With LAK with a full core hole on r2SCAN geometries, we obtain for an O atom (neighbours Zn at 1.99 Å (which has 4 O), In at 2.16 Å (5 O), In at 2.17 Å (6 O), In at 2.46 Å (3 O); 2.4 Å from the defect) at an O vacancy (charge 0; the missing O was bonded to 3 In and 1 Ga; nearest metals In at 1.4 Å, Ga at 2.1 Å, In at 2.3 Å, In at 2.6 Å and Zn at 3.3 Å) in amorphous In-Ga-Zn oxide (In:Ga:Zn = 3:2:1) (1 eV broadening, energy scale calibrated to ZnO's measured peak) (remark: not checked against measurements; a learned potential made the glass; it may ionize in a larger cell) an O K-edge peak absorption cross section (single peak) of 1.32 Mb.
Calculations on an O atom (neighbours Ga at 1.84 Å (which has 4 O), In at 2.07 Å (5 O), In at 2.24 Å (6 O)) in amorphous indium-gallium oxide (1:1 In:Ga) (melt-quench model no. 6, without defects, 1 eV smearing, energy calibration from the experimental ZnO peak position) with r2SCAN with half a core hole (remark: not checked against measurements; a learned potential made the glass) yield an O K-edge σ<sub>abs</sub> at peak 1 of 3 of 0.91 Mb, a σ<sub>peak</sub> (O K-edge, 2nd of 3 peaks) of 1.12 Mb and an oxygen K-edge X-ray absorption cross section at peak 3 of 3 of 1.19 Mb.
With r2SCAN with a full core hole, we obtain for an O atom (neighbours Ga at 1.88 Å (which has 5 O), Ga at 1.91 Å (6 O), Ga at 2.02 Å (5 O)) in amorphous phase of In-Ga-Zn-O with 1:4:1 cation stoichiometry (melt-quench model no. 1, without defects, 1 eV smearing, energy calibration from the experimental ZnO peak position) (remark: not checked against measurements; a learned potential made the glass) an O K-edge σ<sub>abs</sub> at peak 1 of 2 of 1.29 Mb and a σ<sub>peak</sub> (O K-edge, 2nd of 2 peaks) of 0.89 Mb.
With r2SCAN with half a core hole, we obtain for an O atom (neighbours Ga at 1.85 Å (which has 4 O), Zn at 1.93 Å (4 O), Zn at 1.93 Å (4 O)) in amorphous gallium-zinc oxide (1:5 Ga:Zn) (melt-quench model no. 4, without defects, 1 eV smearing, energy calibration from the experimental ZnO peak position) (remark: not checked against measurements; a learned potential made the glass) an O K-edge peak absorption cross section (single peak) of 1.20 Mb.
With r2SCAN with a full core hole, we obtain for an O atom (neighbours Ga at 1.84 Å (which has 4 O), Ga at 1.86 Å (4 O), Zn at 1.95 Å (4 O)) in amorphous gallium-zinc oxide (1:1 Ga:Zn) (no defects, quench no. 8, restructured to lower energy, spectral broadening 1 eV, energy calibration based on the experimental peak position of ZnO) (remark: not checked against measurements; a learned potential made the glass) an O K-edge σ<sub>abs</sub> at peak 1 of 3 of 0.98 Mb, a σ<sub>peak</sub> (O K-edge, 2nd of 3 peaks) of 1.32 Mb and an oxygen K-edge X-ray absorption cross section at peak 3 of 3 of 0.38 Mb.
With r2SCAN with a full core hole, we obtain for an O atom (neighbours In at 2.11 Å (which has 5 O), In at 2.14 Å (6 O), In at 2.14 Å (6 O), In at 2.27 Å (5 O)) in amorphous indium-zinc oxide (1:2 In:Zn) (melt-quench model no. 2, without defects, 1 eV smearing, energy calibration from the experimental ZnO peak position) (remark: not checked against measurements; a learned potential made the glass) an O K-edge σ<sub>abs</sub> at peak 1 of 2 of 1.18 Mb and a σ<sub>peak</sub> (O K-edge, 2nd of 2 peaks) of 0.74 Mb.
With r2SCAN with a full core hole, we obtain for an O atom (neighbours In at 2.05 Å (which has 4 O), In at 2.07 Å (5 O), In at 2.11 Å (5 O); 2.75 Å from the defect) at an O vacancy (charge 0; the missing O was bonded to 3 In; nearest metals In at 1.9 Å, In at 2.5 Å, In at 2.5 Å, In at 3.1 Å and In at 3.3 Å) in amorphous indium-zinc oxide (5:1 In:Zn) (broadened by 1 eV, energy scale aligned to the experimental peak of ZnO) (remark: not checked against measurements; a learned potential made the glass; it may ionize in a larger cell) an O K-edge σ<sub>abs</sub> at peak 1 of 4 of 0.80 Mb, a σ<sub>peak</sub> (O K-edge, 2nd of 4 peaks) of 0.91 Mb, an oxygen K-edge X-ray absorption cross section at peak 3 of 4 of 0.59 Mb and an O K-edge absorption cross section at the 4th of 4 peaks of 0.35 Mb.
With r2SCAN with a full core hole, we obtain for an O atom (neighbours Ga at 1.91 Å (which has 3 O), Zn at 2.11 Å (4 O), In at 2.12 Å (5 O), In at 2.31 Å (6 O); 2.36 Å from the defect) at an O vacancy (charge 0; the missing O was bonded to 1 In, 1 Ga and 1 Zn; nearest metals Ga at 1.4 Å, In at 1.8 Å, Zn at 2.4 Å, Zn at 3.2 Å and Zn at 3.3 Å) in amorphous phase of In-Ga-Zn-O with 1:1:2 cation stoichiometry (broadened by 1 eV, energy scale aligned to the experimental peak of ZnO) (remark: not checked against measurements; a learned potential made the glass) an O K-edge σ<sub>abs</sub> at peak 1 of 3 of 0.77 Mb, a σ<sub>peak</sub> (O K-edge, 2nd of 3 peaks) of 1.03 Mb and an oxygen K-edge X-ray absorption cross section at peak 3 of 3 of 0.87 Mb.
With LAK with a full core hole on r2SCAN geometries, we obtain for an O atom (neighbours Ga at 1.84 Å (which has 4 O), Ga at 1.86 Å (4 O), Zn at 1.99 Å (4 O)) in amorphous gallium-zinc oxide (5:1 Ga:Zn) (melt-quench model no. 4, without defects, 1 eV smearing, energy calibration from the experimental ZnO peak position) (remark: not checked against measurements; a learned potential made the glass) an O K-edge σ<sub>abs</sub> at peak 1 of 3 of 1.36 Mb, a σ<sub>peak</sub> (O K-edge, 2nd of 3 peaks) of 0.45 Mb and an oxygen K-edge X-ray absorption cross section at peak 3 of 3 of 0.42 Mb.
Calculations on an O atom (neighbours Ga at 1.85 Å (which has 4 O), Zn at 2.02 Å (4 O), Zn at 2.03 Å (4 O), Zn at 2.20 Å (4 O); 2.89 Å from the defect) at an O vacancy (charge 0; the missing O was bonded to 2 Ga and 1 Zn; nearest metals Ga at 1.5 Å, Ga at 1.6 Å, Zn at 2.0 Å, Zn at 2.7 Å and Zn at 3.6 Å) in amorphous gallium-zinc oxide (1:2 Ga:Zn) (broadened by 1 eV, energy scale aligned to the experimental peak of ZnO) with r2SCAN with a full core hole (remark: not checked against measurements; a learned potential made the glass) yield an O K-edge σ<sub>abs</sub> at peak 1 of 3 of 0.99 Mb, a σ<sub>peak</sub> (O K-edge, 2nd of 3 peaks) of 0.90 Mb and an oxygen K-edge X-ray absorption cross section at peak 3 of 3 of 0.52 Mb.
With r2SCAN with half a core hole, we obtain for an O atom (neighbours Ga at 1.84 Å (which has 4 O), In at 2.09 Å (5 O), In at 2.30 Å (6 O)) in amorphous indium-gallium oxide (3:1 In:Ga) (melt-quench model no. 8, without defects, 1 eV smearing, energy calibration from the experimental ZnO peak position) (remark: not checked against measurements; a learned potential made the glass) an O K-edge σ<sub>abs</sub> at peak 1 of 5 of 0.89 Mb, a σ<sub>peak</sub> (O K-edge, 2nd of 5 peaks) of 0.77 Mb, an oxygen K-edge X-ray absorption cross section at peak 3 of 5 of 1.05 Mb, an O K-edge absorption cross section at the 4th of 5 peaks of 0.82 Mb and an O K-edge absorption cross section at the 5th of 5 peaks of 0.44 Mb.
With r2SCAN with a full core hole, we obtain for an O atom (neighbours Ga at 1.83 Å (which has 4 O), Ga at 1.85 Å (4 O), Zn at 1.98 Å (4 O)) in amorphous Ga-Zn oxide (Ga:Zn = 2:1) (defect-free, quenched sample 6, 1 eV broadening, energy scale calibrated to ZnO's measured peak) (remark: not checked against measurements; a learned potential made the glass) an O K-edge σ<sub>abs</sub> at peak 1 of 3 of 1.15 Mb, a σ<sub>peak</sub> (O K-edge, 2nd of 3 peaks) of 0.65 Mb and an oxygen K-edge X-ray absorption cross section at peak 3 of 3 of 0.48 Mb.
With LAK with a full core hole on r2SCAN geometries, we obtain for an O atom (neighbours In at 2.03 Å (which has 5 O), In at 2.07 Å (6 O), In at 2.10 Å (6 O)) in amorphous indium-gallium oxide (2:1 In:Ga) (melt-quench model no. 4, without defects, 1 eV smearing, energy calibration from the experimental ZnO peak position) (remark: not checked against measurements; a learned potential made the glass) an O K-edge σ<sub>abs</sub> at peak 1 of 3 of 1.09 Mb, a σ<sub>peak</sub> (O K-edge, 2nd of 3 peaks) of 0.77 Mb and an oxygen K-edge X-ray absorption cross section at peak 3 of 3 of 0.74 Mb.
Calculations on an O atom (neighbours Zn at 1.95 Å (which has 4 O), In at 2.08 Å (5 O), In at 2.13 Å (5 O)) in InGaZnO<sub>4</sub> in a low-density amorphous state at 5.24 g/cm³ (melt-quench model no. 8, without defects, 1 eV smearing, energy calibration from the experimental ZnO peak position) with LAK with a full core hole on r2SCAN geometries (remark: not checked against measurements; a learned potential made the glass) yield an O K-edge σ<sub>abs</sub> at peak 1 of 3 of 1.11 Mb, a σ<sub>peak</sub> (O K-edge, 2nd of 3 peaks) of 0.70 Mb and an oxygen K-edge X-ray absorption cross section at peak 3 of 3 of 0.40 Mb.
With r2SCAN with half a core hole, we obtain for an O atom (neighbours Ga at 1.88 Å (which has 4 O), Ga at 1.89 Å (4 O), Ga at 1.98 Å (4 O); 2.21 Å from the defect) at an O vacancy (charge +2; the missing O was bonded to 1 In and 2 Ga; nearest metals Ga at 2.1 Å, Ga at 2.4 Å, In at 2.5 Å, Ga at 3.6 Å and Ga at 3.6 Å) in amorphous In-Ga oxide (In:Ga = 1:5) (1 eV broadening, energy scale calibrated to ZnO's measured peak) (remark: not checked against measurements; a learned potential made the glass; includes a lasting rearrangement of the glass) an O K-edge σ<sub>abs</sub> at peak 1 of 2 of 1.35 Mb and a σ<sub>peak</sub> (O K-edge, 2nd of 2 peaks) of 1.13 Mb.
With r2SCAN with half a core hole, we obtain for an O atom (neighbours Ga at 1.91 Å (which has 4 O), Ga at 1.93 Å (5 O), In at 2.05 Å (5 O); 1.44 Å from the defect) at an O vacancy (charge +2; the missing O was bonded to 1 In and 2 Ga; nearest metals Ga at 1.7 Å, Ga at 2.0 Å, In at 2.5 Å, Ga at 3.0 Å and Ga at 3.0 Å) in amorphous In-Ga oxide (In:Ga = 1:2) (1 eV broadening, energy scale calibrated to ZnO's measured peak) (remark: not checked against measurements; a learned potential made the glass) an O K-edge σ<sub>abs</sub> at peak 1 of 4 of 1.19 Mb, a σ<sub>peak</sub> (O K-edge, 2nd of 4 peaks) of 1.12 Mb, an oxygen K-edge X-ray absorption cross section at peak 3 of 4 of 0.85 Mb and an O K-edge absorption cross section at the 4th of 4 peaks of 0.48 Mb.